Calculated properties

| crystal | case | functional | remark | result |
|---|---|---|---|---|
| interstitial H in amorphous InGaZnO4 of low density (5.53 g/cm³) | 168-atom sample no. 6 | r2SCAN + transition-state theory | a learned potential made the glass; the activation energy is too high, to judge by measurements | log10 of the defect's diffusivity in cm²/s (at 100 °C, Fermi level at the conduction band minimum, with trapping at charge -1) -19.8; log10 of the defect's diffusivity in cm²/s (at 200 °C, Fermi level at the conduction band minimum, with trapping at charge -1) -16.3; log10 of the defect's diffusivity in cm²/s (at 300 °C, Fermi level at the conduction band minimum, with trapping at charge -1) -14.0; log10 of the defect's diffusivity in cm²/s (at 400 °C, Fermi level at the conduction band minimum, with trapping at charge -1) -12.4 |
| an O vacancy in amorphous In-Ga oxide (In:Ga = 1:1) | 180-atom sample no. 8 | r2SCAN + transition-state theory | a learned potential made the glass; not checked against measurements | log10 of the defect's diffusivity in cm²/s (charge +2, at 100 °C) -21.9; log10 of the defect's diffusivity in cm²/s (charge +2, at 200 °C) -17.4; log10 of the defect's diffusivity in cm²/s (charge +2, at 300 °C) -14.6; log10 of the defect's diffusivity in cm²/s (charge +2, at 400 °C) -12.7 |
| oxygen vacancy in amorphous In–Ga–Zn–O (In:Ga:Zn = 1:3:6) | mean of the samples | HSE06 (relaxed in HSE06) + transition-state theory with r2SCAN prefactors | a learned potential made the glass; not checked against measurements | log10 of the defect's diffusivity in cm²/s (charge +2, at 100 °C) -21.7; log10 of the defect's diffusivity in cm²/s (charge +2, at 200 °C) -17.4; log10 of the defect's diffusivity in cm²/s (charge +2, at 300 °C) -14.6; log10 of the defect's diffusivity in cm²/s (charge +2, at 400 °C) -12.7 |
| H at an interstitial site in amorphous In-Zn oxide (In:Zn = 1:5 at. ratio) | S6 (150-atom structural model) | HSE06 + transition-state theory with r2SCAN prefactors | a learned potential made the glass; the activation energy is too high, to judge by measurements; the highest saddle's energy is only estimated | log10 of the defect's diffusivity in cm²/s (charge +1, at 100 °C) -14.4; log10 of the defect's diffusivity in cm²/s (charge +1, at 200 °C) -11.7; log10 of the defect's diffusivity in cm²/s (charge +1, at 300 °C) -10.1; log10 of the defect's diffusivity in cm²/s (charge +1, at 400 °C) -8.9 |
| H at an interstitial site in amorphous Ga-Zn oxide (Ga:Zn = 2:1 at. ratio) | S3 (168-atom structural model) | HISS + transition-state theory with r2SCAN prefactors | a learned potential made the glass; the activation energy is too high, to judge by measurements | log10 of the defect's diffusivity in cm²/s (at 100 °C, Fermi level at the conduction band minimum, with trapping at charge -1) -24.1; log10 of the defect's diffusivity in cm²/s (at 200 °C, Fermi level at the conduction band minimum, with trapping at charge -1) -19.3; log10 of the defect's diffusivity in cm²/s (at 300 °C, Fermi level at the conduction band minimum, with trapping at charge -1) -16.1; log10 of the defect's diffusivity in cm²/s (at 400 °C, Fermi level at the conduction band minimum, with trapping at charge -1) -13.8 |
| an O vacancy in amorphous Ga2O3 | 180-atom sample no. 6 | DD-PBE0 + transition-state theory with r2SCAN prefactors | a learned potential made the glass; not checked against measurements; corrected for the glass's own relaxation | log10 of the defect's diffusivity in cm²/s (at 100 °C, Fermi level at the conduction band minimum, with trapping at charge 0) -43.3; log10 of the defect's diffusivity in cm²/s (at 200 °C, Fermi level at the conduction band minimum, with trapping at charge 0) -34.3; log10 of the defect's diffusivity in cm²/s (at 300 °C, Fermi level at the conduction band minimum, with trapping at charge 0) -28.4; log10 of the defect's diffusivity in cm²/s (at 400 °C, Fermi level at the conduction band minimum, with trapping at charge 0) -24.3 |
| H at an interstitial site in amorphous Ga-Zn oxide (Ga:Zn = 1:5 at. ratio) | S1 (150-atom structural model) | HISS + transition-state theory with r2SCAN prefactors | a learned potential made the glass; the activation energy is too high, to judge by measurements; the highest saddle's energy is only estimated | log10 of the defect's diffusivity in cm²/s (at 100 °C, Fermi level at the conduction band minimum, with trapping at charge -1) -20.4; log10 of the defect's diffusivity in cm²/s (at 200 °C, Fermi level at the conduction band minimum, with trapping at charge -1) -16.4; log10 of the defect's diffusivity in cm²/s (at 300 °C, Fermi level at the conduction band minimum, with trapping at charge -1) -13.7; log10 of the defect's diffusivity in cm²/s (at 400 °C, Fermi level at the conduction band minimum, with trapping at charge -1) -11.9 |
| interstitial H in amorphous In-Ga-Zn oxide (In:Ga:Zn = 5:1:3) | 168-atom sample no. 2 | HSE06 (relaxed in HSE06) + transition-state theory with r2SCAN prefactors | a learned potential made the glass; the activation energy is too high, to judge by measurements | log10 of the defect's diffusivity in cm²/s (charge +1, at 100 °C) -22.2; log10 of the defect's diffusivity in cm²/s (charge +1, at 200 °C) -17.5; log10 of the defect's diffusivity in cm²/s (charge +1, at 300 °C) -14.5; log10 of the defect's diffusivity in cm²/s (charge +1, at 400 °C) -12.4 |